First-principles data

β-silicon carbide, palladium on the silicon site, q = +2 | PBEsol (remark: from a small supercell, whose images affect the defect strongly) | Pd-C bond length (4 nearest C atoms) 2.00 Å | stretching force constant between palladium and each of its 4 nearest carbon atoms 8.0 eV/Å²